Simulation summary

When a neutral Mg vacancy in Ba3Mg2In7 [C2/m] (36-atom cell, from the pure elements) is calculated with HSE06 hybrid DFT (remark: doubtful: it includes the strain energy of another functional's geometry), the defect formation energy is 0.63 eV. We ran TASK on calcium replacing rubidium (Ca_Rb) in RbKS [#62] (substituted fraction x = 1/8) and found that its net spin moment of the cell is 1 μB and its largest spin moment on one atom is 0.124 μB. We ran r2SCAN meta-GGA on the (100) surface plane of Zr3Al2 [#136] (15.2 Å thick) and found that its density of states within about 0.2 eV of the Fermi level is 1.085 states/eV per atom. We ran HSE06 hybrid DFT on the (010) surface plane of Ti6MoCo5 [#65] (12.5 Å thick) and found that its work function is 4.41 eV. When Sr3YPt8 [Cm] is calculated with OFR2, the density of states within about 0.4 eV of the Fermi level is 0.594 states/eV per atom. When Mg4HfZr3Cu3AgIn4 [#160] is calculated with r2SCAN meta-GGA, the energy of mixing from Mg4Hf4Cu3AgIn4 and Mg4Zr4Cu3AgIn4 in the P-43m structure is -1.421 meV/atom. We ran HSE06 hybrid DFT on Ir2CoAl [#156] (remark: doubtful: it includes the strain energy of another functional's geometry) and found that its energy of formation is -0.19 eV per atom. We ran DFT (PBEsol) on the (110) surface plane of Zr8N3O2 [#12] (11.0 Å thick) and found that its work function is 3.09 eV. When HfWO4 [#109] is calculated with mBEEF, the calculated band gap is 0.00 eV. We ran r2SCAN meta-GGA on a neutral nickel-on-copper antisite (Ni_Cu) (next to 12 Cu and 1 Ni) in NiAg2Cu4 [#107] (35-site supercell) and found that its density of states within about 0.4 eV of the Fermi level is 0.461 states/eV per atom. We ran r2SCAN meta-GGA on the (100) surface of MgYSc [P4/nmm] (8.4 Å film) and found that its surface energy is 1.15 J/m². We ran vdW-DF on the (100) surface plane of Co6Pd [#139] (5.1 Å thick) (remark: doubtful: it includes the strain energy of another functional's geometry) and found that its surface energy is 2.12 J/m². When a slab model of the (110) surface of Fe4CoAl (approximately 8 Å thick) is calculated with AM05, the net moment is 1.81 μB per atom. When a neutral Mo vacancy in NbMoCo4 [R-3m] (36-atom cell) is calculated with DFT (PBEsol), the density of states within about 0.4 eV of the Fermi level is 1.380 states/eV per atom, the spin polarisation near the Fermi level is -1.87 %, the net spin moment of the cell is 1.512 μB and the largest spin moment on one atom is 0.634 μB. When Si2CGe [Cmm2] is calculated with optB88-vdW, the density of states within about 0.4 eV of the Fermi level is 0.051 states/eV per atom. We ran DFT (PBEsol) on a neutral tin-on-titanium antisite (Sn_Ti) in Ba2SnTiO6 [#225] (40-atom supercell, elemental reference states) and found that its defect formation energy is 4.82 eV. We ran MS-B86bl on a slab model of the (001) surface of La3Y2Au3 (approximately 11 Å thick, indexed in the unit cell of the ordered structure) and found that its density of states within about 0.2 eV of the Fermi level is 1.367 states/eV per atom. We ran r2SCAN+rVV10 on a neutral vacant aluminum site (Va_Al) in Mn2FeAl [#216] (32-atom supercell, elemental reference states) and found that its defect formation energy is 2.57 eV. We ran r2SCAN meta-GGA on a neutral Ru vacancy in RuCuCo2Al4 [I4/mmm] (32-atom cell, from the pure elements) and found that its defect formation energy is 1.56 eV. When Sc3Ti3FeBiSb [#174] is calculated with MS0, the density of states within about 0.4 eV of the Fermi level is 0.793 states/eV per atom, the spin polarisation near the Fermi level is 8.39 % and the largest spin moment on one atom is 1.956 μB. When Zr2Al2Si2C5 [#166] is calculated with PET-OMat-S (machine-learned potential), the energy of formation is -0.35 eV per atom. We ran r2SCAN-L on Al substituting for Sn in ZrIrSn [P-62c] (1 in 12) and found that its density of states within about 0.4 eV of the Fermi level is 0.376 states/eV per atom. When a nanosheet of InGaSeTe [#156] (1-layer slab) is calculated with r2SCAN+D3(BJ)-ATM (remark: doubtful), the ionization potential is 5.47 eV. When a neutral vacant nitrogen site (Va_N) (site 1 of 2) in K3CuC4N4 [#161] (24-site supercell) is calculated with r2SCAN meta-GGA, the net spin moment of the cell is 3 μB and the largest spin moment on one atom is 1.664 μB. We ran DFT-LDA on a neutral silicon-on-copper antisite (Si_Cu) (next to 6 Cu and 6 Si) in Cu3Si2 [#166] (35-site supercell) and found that its density of states within about 0.4 eV of the Fermi level is 0.270 states/eV per atom. We ran PET-OMat-S (machine-learned potential) on the (11-20) surface plane of Nb2SC MAX phase (6.5 Å thick) and found that its surface energy is 1.84 J/m². We ran r2SCAN meta-GGA on Co6NiAgCu4 [#8] and found that its mean distance from Ag to its 12 nearest neighbours is 2.595 Å and its mean distance from Ni to its 12 nearest neighbours is 2.552 Å. We ran HSE06 hybrid DFT on the (010) surface of Co3Si [Cmcm] (11.0 Å film) (remark: doubtful) and found that its work function is 4.33 eV. We ran r2SCAN+rVV10 on manganese replacing gallium (Mn_Ga) in zinc-blende gallium(III) antimonide [#216] (substituted fraction x = 1/16) and found that its largest spin moment on one atom is 4.197 μB. We ran HSE06 hybrid DFT on a neutral vacant gallium site (Va_Ga) in Ga2TaSbO8 [#65] (24-site supercell) and found that its calculated gap between filled and empty levels is 1.853 eV, its net spin moment of the cell is 3 μB and its largest spin moment on one atom is 0.838 μB. When the (100) surface plane of Mg5HfAu6 [#12] (20.9 Å thick) is calculated with HSE06 hybrid DFT, the calculated band gap is 0.00 eV. We ran PBEsol+DMFT on the (100) surface plane of BaRhPdSb2 [#129] (9.4 Å thick) and found that its largest lasting moment of a d shell in the paramagnet is 0.098 μB, its largest instantaneous moment of a d shell is 1.166 μB and its mass enhancement of the quasiparticles is 1.057.